Calculated properties

amorphous Si$_{3}$N$_{4}$ surface with 4.3 NH$_{2}$ nm⁻² and 4.3 NH nm⁻², reaction N-H* + SnCl4 → N-SnCl3* + HCl, slab cell with a surface area of 1.16 nm² | ωB97M-V//r2SCAN+rVV10 (remark: r2SCAN+rVV10 missed its lab check on barriers; its edge-sharing tetrahedra may be unusually reactive; one patch of a glass that a learned potential made; the saddle may be that of another motion; the slab has a lower form) | activation barrier relative to the adsorbed state: 0.74 eV | E$_{TS}$ relative to the separated reactants: -0.83 eV | maximum activation energy from any minimum along the reaction path: 0.86 eV
a-SiO$_{2}$ (4.1 OH/nm²), reaction BuSH → SBu* + H* (by S-H scission, opening one of the surface's Si-O bonds; BuSH = butanethiol), slab cell with a surface area of 1.45 nm² | r2SCAN+rVV10 (remark: this method missed its lab check on barriers; a lower path may exist; one patch of a glass that a learned potential made; the slab has a lower form) | activation barrier relative to the adsorbed state: 1.59 eV | E$_{TS}$ relative to the separated reactants: 0.65 eV
(2×1)-reconstructed Si(100) carrying one H on every dimer atom, etch step H2O2(g) → H2O (near the surface, with no covalent bond to it) + O (on the site's own Si and its neighbour Si), with the surface's Si-Si (the named bond) parted (the first reaction of H2O2 near the Si-Si dimer bond of (*O)(*Si)(*SiH)SiH; O inserted in one of its back bonds), A = 1.18 nm² per surface cell | RPBE//r2SCAN+rVV10 (remark: r2SCAN+rVV10 missed its lab check on barriers; another bond may react more easily) | E$_{a}$ from the adsorbed state: 0.48 eV | transition state energy with respect to the separated reactants: 0.56 eV | barrier height for the reverse reaction: 5.43 eV | maximum energy climb along the reaction path, from any state to a later one: 0.56 eV
clean Si(001)-2×1, reaction SiH3CH3(g) → SiH2CH3* + H* (dissociative adsorption) at the two atoms of one dimer (bare Ge and bare Ge), 2.36 nm² cell | rev-vdW-DF2//r2SCAN+rVV10 (remark: r2SCAN+rVV10 missed its lab check on barriers) | E$_{a}$ from the adsorbed state: 0.66 eV | E$_{TS}$ relative to separated reactants: 0.20 eV | reverse activation barrier E$_{a}$(rev): 1.61 eV